With GGA-PBE, we obtain for neutral antisite Na on the Te sublattice in antifluorite Na2Te (supercell size: 24 atoms, chemical potential limit: Te-rich) (remark: doubtful: it includes the strain energy of another functional's geometry) an E_f of 6.07 eV.
Calculations on neutral antisite Sc on the Ta sublattice in TaScO4 [Cmmm] (biaxial ε_∥ = -1.6% on (001) ≡ {001}_tet, 24 atoms/cell, μ_i from the pure elements) with GGA-PBE (remark: doubtful: it includes the strain energy of another functional's geometry) yield an E_f of 3.15 eV.
Calculations on a neutral Sn vacancy (site 2 of 2) in SnGe3 [P3m1] (supercell size: 32 atoms, chemical potential limit: Ge-rich) with DFT-LDA (remark: doubtful) yield an E_f of 0.52 eV.
Calculations on a neutral In vacancy in InGaO3 [R32] (40-atom cell, from the pure elements) with PET-OMat-S (machine-learned potential) yield an E_f of 7.40 eV.
Calculations on neutral antisite Zn on the Cd sublattice (site 2 of 2) in Zn3Cd2S4Se [Cm] (30-atom cell, chemical potentials of the pure elements) with vdW-DF (remark: doubtful: it includes the strain energy of another functional's geometry) yield an E_f of -0.71 eV.
With DFT-LDA, we obtain for a neutral As vacancy in Ag3As [P6_3cm] (supercell size: 24 atoms, chemical potential limit: Ag-rich) (remark: doubtful: it includes the strain energy of another functional's geometry) an E_f of 1.12 eV.
With r2SCAN+rVV10, we obtain for a neutral O interstitial in rutile-type ZrO2 [P42/mnm] (24-atom cell, O-rich) (remark: doubtful: it includes the strain energy of another functional's geometry) an E_f of 1.18 eV.
Calculations on a neutral Cu interstitial in wurtzite CdTe (supercell size: 36 atoms, chemical potential limit: Te-rich) with PET-OMAD-S+D3(BJ) (machine-learned potential) yield an E_f of 1.36 eV.
With r2SCAN+rVV10, we obtain for a neutral Sb vacancy in paraelectric SbSI [Pnma] (24-atom cell, from the pure elements) (remark: doubtful: it includes the strain energy of another functional's geometry) an E_f of 2.75 eV.
With PET-MAD-S 1.6 (machine-learned potential), we obtain for a neutral Nb vacancy in ZrNbN2 [P-6m2] (36-atom cell, from the pure elements) an E_f of 3.26 eV.
With GGA-PBEsol, we obtain for a neutral N vacancy (next to 3 In and 3 Sc) in InScN2 [R-3m] (32-atom cell, chemical potentials of the pure elements) an E_f of 2.40 eV.
Calculations on a neutral Ge vacancy (site 3 of 4) in Sn3SiGe4 [P3m1] (32-atom cell, chemical potentials of the pure elements) with r2SCAN+rVV10 (remark: doubtful: it includes the strain energy of another functional's geometry) yield an E_f of 1.98 eV.
With vdW-DF2, we obtain for a neutral native La interstitial in rock-salt LaSe [Fm-3m] (supercell size: 32 atoms, chemical potential limit: Se-rich) (remark: doubtful: it includes the strain energy of another functional's geometry) an E_f of 11.36 eV.
With GGA-PBEsol, we obtain for a neutral P vacancy (site 2 of 4) in Hf3Si3P8 [Imm2] (28-atom cell, chemical potentials of the pure elements) (remark: doubtful: it includes the strain energy of another functional's geometry) an E_f of 1.10 eV.
With MACE-MPA-0 (machine-learned potential), we obtain for a neutral Ta interstitial in M'-YTaO4 [P2/c] (24-atom cell, from the pure elements) an E_f of 5.38 eV.
Calculations on neutral antisite C on the Si sublattice (next to 3 C) in Si5C3 [P1] (supercell size: 32 atoms, chemical potential limit: C-rich) with DFT-LDA (remark: doubtful: it includes the strain energy of another functional's geometry) yield an E_f of 2.88 eV.
With r²SCAN, we obtain for a neutral N vacancy (site 2 of 2) in beta-Si3N4 (supercell size: 42 atoms, chemical potential limit: N-rich) an E_f of 6.27 eV.
Calculations on a neutral S vacancy (next to 3 Mo) in MoWS4 [P-6m2] (24-atom supercell at +2.25% equibiaxial strain parallel to (0001), pure elements as reservoirs) with PBE+D3(BJ) yield an E_f of 3.57 eV.
With DFT-LDA, we obtain for neutral antisite As on the P sublattice in Ga5P2As3 [Cm] (30-atom cell, chemical potentials of the pure elements) (remark: doubtful: it includes the strain energy of another functional's geometry) an E_f of 0.11 eV.
With r²SCAN, we obtain for a neutral native H interstitial in Mg2AsH [P4/mmm] (32-atom cell, chemical potentials of the pure elements) (remark: doubtful: it includes the strain energy of another functional's geometry) an E_f of 1.59 eV.
With PBEsol+D3(BJ), we obtain for a neutral Zn vacancy (site 3 of 5) in CaZn5O6 [P3m1] (36-atom cell, from the pure elements) (remark: doubtful: it includes the strain energy of another functional's geometry) an E_f of 6.37 eV.
Calculations on a neutral Se vacancy (site 2 of 3) in Ga4TeSe3 [P3m1] (32-atom cell, chemical potentials of the pure elements) with vdW-DF-cx (remark: doubtful: it includes the strain energy of another functional's geometry) yield an E_f of 2.98 eV.
Calculations on a neutral Rb vacancy in YRbS2 [R-3m] (28-atom cell, chemical potentials of the pure elements) with GGA-PBE (remark: doubtful) yield an E_f of 2.98 eV.
With PET-MAD-S 1.6 (machine-learned potential), we obtain for a neutral B interstitial in B20 BeAu (supercell size: 32 atoms, chemical potential limit: Be-rich) an E_f of 1.96 eV.
With r2SCAN+rVV10, we obtain for a neutral Mg vacancy in SnMgSb2 [R3m] (28-atom cell, chemical potentials of the pure elements) (remark: doubtful: it includes the strain energy of another functional's geometry) an E_f of 2.23 eV.
Calculations on a neutral Sc vacancy in In3ScN4 [Pm-3m] (32-atom cell, chemical potentials of the pure elements) with GGA-PBE (remark: doubtful: it includes the strain energy of another functional's geometry) yield an E_f of 8.53 eV.
Calculations on a neutral N vacancy (next to 1 Hf and 5 Ti) in Ti2HfN3 [I4/mmm] (30-atom cell, chemical potentials of the pure elements) with GGA-PBEsol yield an E_f of 3.20 eV.
With MACE-MPA-0 (machine-learned potential), we obtain for a neutral Mo vacancy in MoWTaN3 [Pmn2_1] (24-atom cell, chemical potentials of the pure elements) an E_f of 0.36 eV.
With BLYP, we obtain for a neutral Cr vacancy in Cr2MnO4 [I4_1md] (28-atom cell, chemical potentials of the pure elements) (remark: doubtful: it includes the strain energy of another functional's geometry) an E_f of 3.43 eV.
With r2SCAN+rVV10, we obtain for a neutral native O interstitial in alpha-PbO2-type GeO2 (supercell size: 24 atoms, chemical potential limit: O-rich) (remark: doubtful: it includes the strain energy of another functional's geometry) an E_f of 4.24 eV.
With PET-MAD-S 1.6 (machine-learned potential), we obtain for a neutral Sn vacancy in Ge7Sn [P3m1] (biaxially strained by +3% in the (0001) plane, supercell of 32 atoms, tin-rich) an E_f of 3.08 eV.
With PET-MAD-S 1.6 (machine-learned potential), we obtain for a neutral Al vacancy (9-fold site) in CoAuAl3 [P3m1] (30-atom cell, from the pure elements) an E_f of 2.52 eV.